Calculated properties

Ti2NF2Cl [Pmmm] (-3% uniaxial strain along [010]) was studied in DFT (PBEsol), where its longest distance from F to its first shell of neighbours equals 1.911 Å and its mean transverse strain equals 0.342 %. Sr2CaF6 [Immm, #71] was studied in DFT (PBEsol), where its longest distance from F to its first shell of neighbours equals 2.978 Å. CdZnH2F2 [Cmmm, #65] (under 10 GPa pressure) was studied in DFT (PBEsol), where its longest distance from F to its first shell of neighbours equals 1.917 Å and its change in volume equals -10.49 %. K2TeOF4 [Cmcm, #63] (under 5 GPa pressure) was studied in r2SCAN meta-GGA, where its longest distance from F to its first shell of neighbours equals 2.053 Å and its change in volume equals -12.81 %.